compound, space group, method, result
monoclinic KLiBeH4 (potassium lithium beryllium hydride), P21/m, r²SCAN, magnitude of C_Q(Li) 0.080 MHz; highest pure quadrupole resonance frequency of lithium 0.041 MHz; electric field gradient V_zz at Be 0.148 ×10²¹ V/m²; asymmetry parameter of the electric field gradient at Be 0.98; magnitude of C_Q(Be) 0.189 MHz; highest pure quadrupole resonance frequency of beryllium 0.109 MHz
Hf2Zr3Ga3, P63/mcm, r²SCAN, magnitude of C_Q(Zr) 29.6 MHz; highest pure quadrupole resonance frequency of zirconium 8.86 MHz; electric field gradient V_zz at Ga 5.57 ×10²¹ V/m²; asymmetry parameter of the electric field gradient at Ga 0.06; magnitude of C_Q(Ga) 23.1 MHz; highest pure quadrupole resonance frequency of gallium 11.5 MHz
monoclinic BiInGeO5, C2/c, r²SCAN, magnitude of C_Q(In) 354 MHz; highest pure quadrupole resonance frequency of indium 55.3 MHz; electric field gradient V_zz at Ge 4.35 ×10²¹ V/m²; asymmetry parameter of the electric field gradient at Ge 0.94; magnitude of C_Q(Ge) 20.6 MHz; highest pure quadrupole resonance frequency of germanium 3.18 MHz
monoclinic K2Ni(CO3)2·4H2O, P21/c, r²SCAN+U+rVV10, magnitude of C_Q(Ni) 4.61 MHz; highest pure quadrupole resonance frequency of nickel 2.49 MHz; electric field gradient V_zz at C 2.97 ×10²¹ V/m²; asymmetry parameter of the electric field gradient at C 0.10
rhombohedral C8H2Cu2O6, R-3, r²SCAN+rVV10, magnitude of C_Q(H) 0.201 MHz; highest pure quadrupole resonance frequency of hydrogen 0.153 MHz
Ba2Mg2Sb2O, P63/mmc, r²SCAN+rVV10, magnitude of C_Q(Sb) 112 MHz; highest pure quadrupole resonance frequency of antimony 33.6 MHz; electric field gradient V_zz at O 2.08 ×10²¹ V/m²; asymmetry parameter of the electric field gradient at O 0.00; magnitude of C_Q(O) 1.29 MHz; highest pure quadrupole resonance frequency of oxygen 0.387 MHz
monoclinic Sr2Ca2Ni3C5 (strontium calcium nickel carbide), C2/m, r²SCAN, magnitude of C_Q(Ca) 2.87 MHz; highest pure quadrupole resonance frequency of calcium 0.606 MHz
orthorhombic Ba-Pd-Ga compound BaPd2Ga3, Cmcm, r²SCAN, magnitude of C_Q(Pd) 66.8 MHz; highest pure quadrupole resonance frequency of palladium 18.9 MHz
tetragonal V-Mn-Ru compound V4MnRu, P4/mmm, r²SCAN, magnitude of C_Q(Ru) 32.9 MHz; highest pure quadrupole resonance frequency of ruthenium 9.88 MHz
C13H3BBr6F2N2S, P-1, r²SCAN+rVV10, magnitude of C_Q(S) 30.3 MHz; highest pure quadrupole resonance frequency of sulfur 16.2 MHz
orthorhombic CsCaHfF7 (cesium calcium hafnium fluoride), Cmcm, r²SCAN, magnitude of C_Q(Ca) 2.37 MHz; highest pure quadrupole resonance frequency of calcium 0.502 MHz; electric field gradient V_zz at Hf 5.06 ×10²¹ V/m²; asymmetry parameter of the electric field gradient at Hf 0.22; magnitude of C_Q(Hf) 412 MHz; highest pure quadrupole resonance frequency of hafnium 87.9 MHz
NaGaGeTe3, Cmcm, r²SCAN+rVV10, magnitude of C_Q(Ga) 19.4 MHz; highest pure quadrupole resonance frequency of gallium 10.2 MHz; electric field gradient V_zz at Ge 3.07 ×10²¹ V/m²; asymmetry parameter of the electric field gradient at Ge 0.22; magnitude of C_Q(Ge) 14.6 MHz; highest pure quadrupole resonance frequency of germanium 2.42 MHz